Calculated properties

Crystal & Case & Functional & Remark & Removal energy (at the easiest site found, with any ligands taken from the surface) [eV] \\
\hline
initially unpassivated AlN(10-10) with hydrogen adsorbed to an areal density of 19.4 atoms/nm² & removal of one surface atom as NH3(g), 0.93 nm² cell & HSE06//r2SCAN+rVV10 & not checked against measurements; a rebuilt layer, which a real surface needn't reach; an upper bound & 0.69 \\
rearranged model of F-containing a-Al2O3 with HF adsorbed at an areal density of 1.8 nm⁻² & removal of one surface atom as H2O(g), 1.11 nm² cell & RPBE//r2SCAN+rVV10 & not checked against measurements; a rebuilt layer, which a real surface needn't reach; an upper bound; one patch of a glass that a learned potential made & 0.95 \\
initially bare Si(100), with buckled dimers (p(2×2)), after adsorbing 1.7 Br per nm² & removal of one surface atom as SiBr(g), 1.18 nm² cell & r2SCAN+rVV10 & not checked against measurements; an upper bound & 5.96 \\
rearranged form of bare C54-TiSi2(001), after adsorbing 3.8 H per nm² & removal of one surface atom as Ti(g), 1.57 nm² cell & RPBE//r2SCAN+rVV10 & not checked against measurements; an upper bound & 6.10 \\
rearranged form of bare β-Ga2O3(010), after adsorbing 15.3 HF per nm² & removal of one surface atom as GaF3(g), 1.37 nm² cell & HSE06//r2SCAN+rVV10 & not checked against measurements; a rebuilt layer, which a real surface needn't reach; an upper bound & 2.02 \\
initially bare Si0.5Ge0.5(100), with buckled dimers (p(2×2)), after adsorbing 6.5 HF per nm² & removal of one surface atom as GeF4(g), 1.23 nm² cell & RPBE//r2SCAN+rVV10 & not checked against measurements; a rebuilt layer, which a real surface needn't reach; an upper bound; one random arrangement of the alloy & 5.28 \\
fluorinated bixbyite In2O3(111), with 3.4 bridging F per nm², after replacing 0.6 O per nm² by 2 F each & removal of one surface atom as InF3(g), 1.78 nm² cell & rev-vdW-DF2//r2SCAN+rVV10 & not checked against measurements; an upper bound & 6.53 \\
(0001) face of 4H-SiC, each outermost silicon atom capped by one OH, after exchanging 6.1 OH per square nanometer for fluorine & removal of one surface atom as SiF(g), 0.98 nm² cell & HSE06//r2SCAN+rVV10 & not checked against measurements; an upper bound; on the hexagonally stacked one of this polytype's two terraces; the starting surface has a lower form & 9.51 \\
initially clean a-InGaZnO4 after O → 2 Br exchange at 3.4 O sites per nm² & removal of one surface atom as ZnBr2(g), 1.16 nm² cell & HSE06//r2SCAN+rVV10 & not checked against measurements; a rebuilt layer, which a real surface needn't reach; an upper bound; one patch of a glass that a learned potential made & 1.55 \\
initially bare Mo(110), after adsorbing 7.2 N per nm² & removal of one surface atom as Mo(g), 0.84 nm² cell & RPBE//r2SCAN+rVV10 & not checked against measurements; an upper bound & 5.87 \\
Cl-covered Al(100) at a coverage of 18.9 Cl atoms/nm², starting from the clean surface & removal of one surface atom as AlCl3(g), 1.27 nm² cell & r2SCAN+rVV10 & not checked against measurements; a rebuilt layer, which a real surface needn't reach; an upper bound & -0.26 \\
initially bare Pt(110), after adsorbing 6.9 Cl per nm² & removal of one surface atom as PtCl2(g), 0.87 nm² cell & rev-vdW-DF2//r2SCAN+rVV10 & not checked against measurements; an upper bound & 3.82 \\
initially unpassivated RuAl(110) with bromine adsorbed to an areal density of 16.0 atoms/nm² & removal of one surface atom as RuBr4(g), 1.00 nm² cell & r2SCAN+rVV10 & not checked against measurements; a rebuilt layer, which a real surface needn't reach; an upper bound; r2SCAN+rVV10's magnetism here may be an artefact & 3.30 \\
anatase-phase TiO2(101) slab, bare at the start, after O → 2 F replacement at 7.8 O sites per nm² & removal of one surface atom as TiF4(g), 1.16 nm² cell & RPBE//r2SCAN+rVV10 & not checked against measurements; a rebuilt layer, which a real surface needn't reach; an upper bound & 0.00 \\
initially bare α-quartz SiO2(0001), closed by siloxane bridges, after adsorbing 2.8 HCl per nm² & removal of one surface atom as H2O(g), 1.44 nm² cell & r2SCAN+rVV10 & not checked against measurements; a rebuilt layer, which a real surface needn't reach; an upper bound & 1.63 \\
O-substituted monolayer MoS2 (5.7 S replaced per nm², 2 O per replaced S) & removal of one surface atom as MoO3(g), 1.40 nm² cell & r2SCAN+rVV10 & not checked against measurements; a rebuilt layer, which a real surface needn't reach; an upper bound & 6.53 \\
(0001) surface of GaN, three quarters of its topmost gallium atoms capped by NH2 and the remainder by NH3, after exchanging 8.6 NH2 per square nanometer for fluorine & removal of one surface atom as GaF3(g), 1.05 nm² cell & RPBE//r2SCAN+rVV10 & not checked against measurements; an upper bound; the polar slab has an unscreened field & 5.33 \\
initially bare Pd(110), after adsorbing 9.3 Cl per nm² & removal of one surface atom as Pd(g), 0.86 nm² cell & r2SCAN+rVV10 & not checked against measurements; a rebuilt layer, which a real surface needn't reach; an upper bound; its electronic state is in doubt; r2SCAN+rVV10's magnetism here may be an artefact & 4.58 \\
H-terminated Ge(111) (one H per top Ge atom) with 7.2 H per nm² replaced by I & removal of one surface atom as GeI2(g), 1.25 nm² cell & RPBE//r2SCAN+rVV10 & not checked against measurements; an upper bound & 0.54 \\
initially unpassivated TiN(100) with chlorine adsorbed to an areal density of 16.8 atoms/nm² & removal of one surface atom as TiCl3(g), 0.71 nm² cell & rev-vdW-DF2//r2SCAN+rVV10 & not checked against measurements; a rebuilt layer, which a real surface needn't reach; an upper bound; the slab may be too thin & 1.95 \\
H-covered Rh(111) at a coverage of 8.0 H atoms/nm², starting from the clean surface & removal of one surface atom as Rh(g), 0.75 nm² cell & RPBE//r2SCAN+rVV10 & not checked against measurements; an upper bound; its electronic state is in doubt; r2SCAN+rVV10's magnetism here may be an artefact & 5.98 \\
(-111) surface of monoclinic HfO2, bare at first, then loaded with 6.9 HBr per nm² & removal of one surface atom as H2O(g), 1.31 nm² cell & r2SCAN+rVV10 & not checked against measurements; a rebuilt layer, which a real surface needn't reach; an upper bound & 1.15 \\
initially bare Ag(111), after adsorbing 4.6 Cl per nm² & removal of one surface atom as AgCl(g), 0.86 nm² cell & RPBE//r2SCAN+rVV10 & not checked against measurements; an upper bound & 1.77 \\
initially clean (100) surface of MgO after 5.7 O per nm² have each been replaced by 2 F & removal of one surface atom as MgF2(g), 1.41 nm² cell & rev-vdW-DF2//r2SCAN+rVV10 & not checked against measurements; a rebuilt layer, which a real surface needn't reach; an upper bound & 5.25 \\